Simulation summary

- Pt5Ag7 [P-3m1]: r2SCAN+rVV10 formation energy -0.07 eV/atom
- ZrTa5C6 [C2/m]: anisotropic Eliashberg theory in r2SCAN superconducting transition temperature from anisotropic Eliashberg theory with the r2SCAN functional 8.6 K
- LiMnFeO4 [Imma]: DFT-HSE06 calculated electronic band gap 2.27 eV
- Mg2CoAl8 [P4/mmm]: DFT-r2SCAN square root of the Fermi-surface average of v_F² 8.36 10⁵ m/s, plasma energy along the a direction 6.29 eV, ωp,b 6.29 eV, plasma frequency along the c axis 4.89 eV
- Ga4GeAs2Te [I-42m], (110) surface: r2SCAN+rVV10 surface energy γ 0.77 J/m2
- LaGdO2 [R-3m]: DFT-r2SCAN mean free path above which phonons carry half of the heat at room temperature (Boltzmann transport, r²SCAN) 87.5 nm, proportion of heat-carrying phonon scattering due to four-phonon interactions in an r2SCAN BTE calculation at room temperature 22.7 %, proportion of κ_lat remaining with grain-boundary scattering in 50 nm grains at room temperature (r²SCAN meta-GGA) 39 %
- Ag2Te2S [C2/m]: DFT-HSE06 calculated electronic band gap 0.00 eV
- PbSi3 [P-4m2]: DFT-r2SCAN crystal density 4.97 g/cc, formation energy ΔEcp relative to the most competing phases 286 meV per atom, cohesive energy (E_coh) 3.92 eV/atom, DOS at EF 0.04 per eV per atom
- ordered Mg0.2Zn0.8O (11-20) [P3m1]: DFT-r2SCAN ionization energy 5.89 eV
- La3HfO [Pm-3m], (211) surface: r2SCAN+rVV10 surface energy γ 1.32 J/m2
- monazite-type SrSeO4: r2SCAN+rVV10 formation energy -1.91 eV/atom [observed: formation enthalpy -1143 kJ/mol (298 K)]
- NdTiTaO6 [Pna2_1]: r2SCANh crystal density 7.10 g/cc, formation energy ΔEcp relative to the most competing phases -17 meV per atom
- Li4TeO5 [P-1]: Meep, on r2SCAN with the gap of HSE06 metalens zone efficiency at 532 nm 16.7 %
- YZr4N5 [I4/m]: DFT-r2SCAN r2SCAN square-wire resistivity ρ (w = 8 nm, T = 300 K, any SOC correction included) 24.7 μΩ-cm, Drude momentum relaxation time of electrons at room temperature in r2SCAN, with any spin-orbit coupling correction included 5.3 fs, ρph(77 K) from Ziman's formula (r2SCAN, with any SOC correction) 1.65 μΩ-cm, Drude plasma frequency from r2SCAN, SOC-corrected where applicable 7.08 eV, d ln ρe-ph/dT at room temperature (r2SCAN, SOC-corrected where applicable) 0.430 % per K, resistivity along the most resistive direction divided by that along the least resistive (r²SCAN, any spin-orbit correction included) 1.08
- Zr3Bi2Sb (010) [Cmcm]: r2SCAN+rVV10 surface energy γ 0.96 J/m2
- Sc5S6 [C2/m]: DFT-r2SCAN calculated electronic band gap 0.00 eV
- Tm2Hg (012) [Pnma]: r2SCAN+rVV10 work function φ 3.56 eV
- GeSiTe3 [C2/m]: r2SCAN+rVV10 atomic volume 31.4 Å³/atom
- NiIrP [F-43m]: DFT-r2SCAN crystal density 11.93 g/cc, formation energy ΔEcp relative to the most competing phases -23 meV per atom, DOS at EF 0.51 per eV per atom
- Ac2Cu [C2/m]: r2SCAN+rVV10 net spin moment 0.00 μB/atom
- Sr3(BO3)As [P6_3/mmc]: Boltzmann equation in r2SCAN proportion of κL due to wave-like phonon tunnelling at room temperature (Boltzmann equation, r2SCAN) 5.09 %, lattice thermal conductivity anisotropy κ_max/κ_min at room temperature (r2SCAN) 1.16, lattice thermal conductivity along the least conductive direction at room temperature (r2SCAN) 2.56 W/mK, r2SCAN average phonon linewidth-to-frequency ratio at room temperature 2.2 %, lattice thermal conductivity (κxx + κyy + κzz)/3 at room temperature (r2SCAN, BTE) 2.83 W/mK
- Na2ZnGeO4 [Pc]: a photodiode's simulation (drift-diffusion, with HSE06's gap and AMSET on r2SCAN's bands) photodiode cut-off frequency 4.97 GHz, bandwidth-efficiency product (BEP) 4.97 GHz, photodiode saturation current density 243.9 A/cm², QE at 193 nm 100 %
- Sr2Au3As [Fmmm]: r2SCAN+rVV10 calculated electronic band gap 0.00 eV
- InSe3 [P1]: r2SCAN+rVV10, harmonic (remark: relaxed again to a b axis 6% shorter than its try's) frequency of the lowest-lying optic mode at the Brillouin-zone centre (r²SCAN, imaginary taken as negative) 36 1/cm, highest zone-centre mode frequency from r²SCAN, neglecting LO–TO splitting 251 1/cm, softest cell-doubling zone-boundary phonon in r2SCAN (imaginary frequencies given as negative) 4 1/cm, largest imaginary phonon frequency (r2SCAN, given as negative, 0 if none) 0 1/cm, highest phonon frequency calculated with r2SCAN 251 1/cm, centre of gravity of the r²SCAN vibrational density of states 131 1/cm